DFT results

Formula & Symmetry & Case & Method & E_f [eV per atom] & observed \\
\hline
Bi4As2Te3 & P-3m1 & - & r2SCAN+rVV10 & -0.14 & - \\
CsMn4SbP2 & P4mm & - & r2SCAN+rVV10 & -0.55 & - \\
NaInAl2S4 & P4/mcc & - & r2SCAN meta-GGA & -1.19 & - \\
As2PoTe2 & Pnma & - & r2SCAN+rVV10 & 0.07 & - \\
FeSbTe & P21/c & - & r2SCAN+rVV10 & -0.01 & - \\
GeF4 & I4/mmm & ISPIN = 1 & r2SCAN meta-GGA & -2.51 & - \\
Zr2NiP & P21/m & - & r2SCAN meta-GGA & -0.92 & - \\
TlF & I213 & - & DFT (PBE) & -1.61 & TlF (Pbcm): formation enthalpy = -1.68 eV/atom (298 K) \\
CoBeB & Fmmm & - & r2SCAN meta-GGA & -0.20 & - \\
Cs2MnI4 & P21/m & - & r2SCAN meta-GGA & -1.42 & - \\
Mn7Ge3 & I4/mmm & - & r2SCAN meta-GGA & -0.16 & - \\
TiNiP & P-62m & - & r2SCAN meta-GGA & -1.09 & - \\
LiRhTiO4 & Pmc21 & - & r2SCAN meta-GGA & -2.25 & - \\
AcI3 & Cmcm & - & r2SCAN+D4 & -1.82 & - \\
Li3Lu3Te2O12 & P1 & - & HSE06 hybrid DFT & -2.31 & - \\
NaV2F6 & P312 & - & r2SCAN+U & -3.10 & - \\
SrY2O4 & Fd-3m & - & r2SCAN+U & -3.68 & - \\
KTlI2 & I4/mmm & - & r2SCAN meta-GGA & -1.20 & - \\
RbAlO2 & Fd-3m & - & HSE06 hybrid DFT & -2.60 & - \\
Li2ZrF6 & P-31m & - & r2SCAN meta-GGA & -3.69 & - \\
cubic NiSe2 & - & - & r2SCAN meta-GGA & -0.33 & formation enthalpy = -26 kcal/mol (298 K) \\
Ir4Sn7Sb6 & R-3 & - & DFT (PBE) & -0.16 & - \\
double perovskite Ba2MnReO6 & - & - & r2SCAN meta-GGA & -2.51 & - \\
SrCaPb & Pnma & - & r2SCAN meta-GGA & -0.76 & - \\
CuCoF6 & P312 & - & HSE06 hybrid DFT & -1.83 & - \\
Fe6RhP & I4/mmm & - & r2SCAN meta-GGA & -0.08 & - \\
NaSbSe2 & Fd-3m & - & r2SCAN+rVV10 & -0.72 & - \\
MgCr3HfN5 & Cm & - & r2SCAN meta-GGA & -1.17 & - \\
ordered Hg0.5Cd0.5O & R-3m & - & DFT (PBEsol) & -0.74 & - \\
RuTe2 & Pa-3 & - & DFT (PBEsol) & -0.35 & formation enthalpy = -0.618 eV/atom (pyrite type, 298 K) \\
hexagonal Ge2Sb2Te5 & P-3m1 & - & r2SCAN+D4 & -0.07 & formation enthalpy = -96.16 kJ/mol (layered tetradymite-like, 298 K, silver-saturated, extrapolated from 455-505 K, EMF of galvanic cells) \\
V2Co3Si & P63/mmc & - & r2SCAN meta-GGA & -0.29 & - \\